Computed values

| formula | system | functional | result |
|---|---|---|---|
| gaseous Ta(CH2Ph)Cl4 | name: (benzyl)tetrachlorotantalum | ωB97X-D3(BJ) | tantalum–carbon distance (centre to ligand) 2.165 angstrom; distance from the Ta centre to the nearest ligand Cl atom 2.285 angstrom; longest Ta(center)–Cl(ligand) distance 2.325 angstrom; smallest C–Ta–Cl bond angle 87 deg; maximum C–Ta–Cl valence angle 123 deg; smallest angle between two Ta–Cl bonds at the same Ta atom 88 deg |
| gaseous Ta(vinyl)Cl4 | - | PBE0-D3(BJ) | Ta-C internuclear separation (center-ligand) 2.118 angstrom; r_min(Ta–Cl), centre to ligand 2.276 angstrom; largest Ta-Cl separation between central Ta and a ligand Cl 2.313 angstrom; central Ta atomic charge from intrinsic atomic orbitals 1.34 e; QTAIM charge on the central Ta 2.54 e |
| gaseous TaMeCl4 | - | PBE0-D3(BJ) | Ta-C internuclear separation (center-ligand) 2.130 angstrom; r_min(Ta–Cl), centre to ligand 2.273 angstrom; largest Ta-Cl separation between central Ta and a ligand Cl 2.310 angstrom; central Ta atomic charge from intrinsic atomic orbitals 1.36 e; QTAIM charge on the central Ta 2.53 e |
| gaseous TaEtCl4⁻ | doublet, anion of: tetrachloro(ethyl)tantalum | ωB97X-D3(BJ) | tantalum–carbon distance (centre to ligand) 2.147 angstrom; distance from the Ta centre to the nearest ligand Cl atom 2.347 angstrom; longest Ta(center)–Cl(ligand) distance 2.419 angstrom; smallest C–Ta–Cl bond angle 89 deg; maximum C–Ta–Cl valence angle 119 deg; smallest angle between two Ta–Cl bonds at the same Ta atom 90 deg |